DFT results

WTe2 (C2/m) by r2SCAN+rVV10 -> density of states within about 0.2 eV of the Fermi energy 0.177 states/eV per atom, ΔE relative to R3m -34.20 meV/atom
BaSrPt2Ga2Sn4 (Amm2) by GGA-PBEsol -> density of states within about 0.2 eV of the Fermi energy 0.322 states/eV per atom
Ta3V3N4 (P4mm) by DFT-LDA -> density of states within about 0.2 eV of the Fermi energy 0.477 states/eV per atom
SrAg2Y (Fm-3m) by TPSS -> density of states within about 0.2 eV of the Fermi energy 0.768 states/eV per atom, average vF 5.277 10⁵ m/s
Zn2Cu (P4/nmm), -1.2% biaxial strain in the (001) plane by TPSS -> density of states within about 0.2 eV of the Fermi energy 0.215 states/eV per atom
TiCoAuGa (I-4m2), at a pressure of 4 GPa by GGA-PBEsol -> density of states within about 0.2 eV of the Fermi energy 0.389 states/eV per atom, average vF 2.328 10⁵ m/s, spin polarization ratio near the Fermi energy 61.83 %, maximum atom-resolved spin moment 0.904 μ_B
HfZrRu2Sb2 (P-4m2), -1.2% uniaxial strain along [110] by HSEsol -> density of states within about 0.2 eV of the Fermi energy 1.000 states/eV per atom, elastic strain energy 1.490 meV/atom, longitudinal stress in uniaxial tension (+) or compression (−) -2.051 GPa
TiNbAlC (P-6m2) by HSE -> density of states within about 0.2 eV of the Fermi energy 0.253 states/eV per atom
HfZrAuAg (P4mm) by GGA-PBEsol -> density of states within about 0.2 eV of the Fermi energy 0.524 states/eV per atom, average vF 4.827 10⁵ m/s, Hill shear modulus 61.23 GPa, VRH Young's modulus 160.2 GPa, elastic stiffness coefficient c11 186.1 GPa, elastic stiffness coefficient c12 117.5 GPa
Nb4AlC2As (P-6m2) by DFT-LDA -> density of states within about 0.2 eV of the Fermi energy 0.379 states/eV per atom
SrRuP (P4/nmm) by GAM -> density of states within about 0.2 eV of the Fermi energy 0.518 states/eV per atom
YCuAl (P-62m) by GGA-PBEsol -> density of states within about 0.2 eV of the Fermi energy 0.508 states/eV per atom